Computed values

DFT-PBEsol gives the (11-20) surface of NbMoN (P3m1) (7.7 Å film) a surface energy of 2.59 J/m2.

vdW-DF3-opt1 gives the (11-20) surface of ordered W0.25Mo0.75Ru (P-6m2, No. 187) (6.9 Å film) (remark: doubtful: it includes the strain energy of another functional's geometry) a surface energy of 3.12 J/m2.

DFT (r2SCAN) gives the (010) surface of Hg2Zn2STe3 (Cm, No. 8) (10.8 Å film) a surface energy of 0.17 J/m2.

HSE12s gives the (11-20) surface of Pd2NiGe4 (R-3m, No. 166) (7.7 Å film) (remark: doubtful: it includes the strain energy of another functional's geometry) a surface energy of 0.97 J/m2.

DFT (LDA) gives the (001) surface of FePt2 (I4/mmm) (17.0 Å film) (remark: doubtful: it includes the strain energy of another functional's geometry) a surface energy of 2.25 J/m2.

DFT (r2SCAN) gives the (010) surface of TiPd (P21/m) (11.3 Å film) a surface energy of 1.95 J/m2.

DFT-PBEsol predicts that the (001) surface of Zr2Ni7 (C2/m, No. 12) (6.0 Å film) has a surface energy of 2.45 J/m2.

DFT (r2SCAN) predicts that the (10-10) surface of Nb2PtAl3 (P63/mmc) (13.5 Å film) has a surface energy of 2.08 J/m2.

DFT (r2SCAN) gives the (010) surface of TiCoAs (Pnma, No. 62) (7.3 Å film) a surface energy of 2.23 J/m2.

DFT (LDA) gives the (11-20) surface of InAl2NAs2 (P3m1, No. 156) (9.6 Å film) (remark: doubtful: it includes the strain energy of another functional's geometry) a surface energy of 0.76 J/m2.

DFT-PBEsol gives the (110) surface of BeZnTe2 (I-42d, No. 122) (10.3 Å film) a surface energy of 0.42 J/m2.

PET-MAD-S 1.6 (machine-learned potential) gives the (001) surface of Sc2Ge (P4/nmm) (22.3 Å film) a surface energy of 1.06 J/m2.

DFT (r2SCAN) predicts that the (001) surface of scheelite GdNbO4 (11.0 Å film) (remark: doubtful: it includes the strain energy of another functional's geometry) has a surface energy of 0.94 J/m2.

HISS gives the (100) surface of K2NaCdF6 (I4/m, No. 87) (12.0 Å film) (remark: doubtful: it includes the strain energy of another functional's geometry) a surface energy of 0.35 J/m2.

HISS predicts that the (110) surface of inverse Heusler Mn2CoGa (8.0 Å film) (remark: doubtful: it includes the strain energy of another functional's geometry) has a surface energy of 0.94 J/m2.

hybrid DFT (HSE06) gives the (010) surface of AgZnGaSe3 (Cm, No. 8) (8.0 Å film) a surface energy of 0.26 J/m2.

r2SCAN+SOC predicts that the (11-20) surface of PdSnSe2 (R-3m, No. 166) (5.9 Å film) has a surface energy of 0.40 J/m2.

DFT (r2SCAN) gives the (100) surface of Rb4GaI5 (I4, No. 79) (22.5 Å film) a surface energy of 0.12 J/m2.

EAM (force field) predicts that the (010) surface of Fe2Pt3 (Fdd2) (6.5 Å film) (remark: doubtful) has a surface energy of 2.69 J/m2.

r2SCAN+D3(BJ) gives the (100) surface of TiGeO4 (C2/m, No. 12) (14.0 Å film) a surface energy of 1.48 J/m2.

hybrid DFT (HSE06) gives the (10-10) surface of Co2Pd (P-62m, No. 189) (3.9 Å film) (remark: doubtful: it includes the strain energy of another functional's geometry) a surface energy of 1.43 J/m2.

PET-OMat-S (machine-learned potential) gives the (11-20) surface of Mg4IrPtAl2 (P-6m2, No. 187) (4.3 Å film) a surface energy of 1.09 J/m2.

DFT (LDA) predicts that the (11-20) surface of U2AsN2 (P-3m1, No. 164) (5.7 Å film) has a surface energy of 1.83 J/m2.

DFT-PBEsol gives the (110) surface of Hf2Zr3N5 (I4/mmm) (9.1 Å film) a surface energy of 1.72 J/m2.

DFT (r2SCAN) gives the (100) surface of GdCuGa3 (I4mm, No. 107) (4.1 Å film) (remark: doubtful: it includes the strain energy of another functional's geometry) a surface energy of 1.17 J/m2.

HSE12s gives the (010) surface of Ca3Pd2Sn3 (C2/m, No. 12) (4.6 Å film) (remark: doubtful: it includes the strain energy of another functional's geometry) a surface energy of 0.99 J/m2.

hybrid DFT (HSE06) gives the (10-10) surface of La2RuIr3 (P6_3/mmc, No. 194) (9.4 Å film) (remark: doubtful: it includes the strain energy of another functional's geometry) a surface energy of 1.65 J/m2.

DFT (r2SCAN) predicts that the (010) surface of Ga3N2P (Cmc2_1, No. 36) (8.8 Å film) has a surface energy of 1.21 J/m2.

hybrid DFT (HSE06) predicts that the (110) surface of Heusler ScCu2Al (8.7 Å film) (remark: doubtful: it includes the strain energy of another functional's geometry) has a surface energy of 1.57 J/m2.

DFT-PBEsol predicts that the (100) surface of ScZrTi2P2 (I4mm) (7.3 Å film) has a surface energy of 2.10 J/m2.

PET-OMat-S (machine-learned potential) gives the (110) surface of Mg4ScZn5 (P4/mmm, No. 123) (4.6 Å film) (remark: doubtful: the cells may differ in a second way, such as a distortion that only some of them made, so their differences needn't come from the stated change) a surface energy of 0.71 J/m2.

DFT (LDA) predicts that the (0001) surface of Mg6Rh2Pd (P-3m1, No. 164) (16.9 Å film) (remark: doubtful: it includes the strain energy of another functional's geometry) has a surface energy of 1.16 J/m2.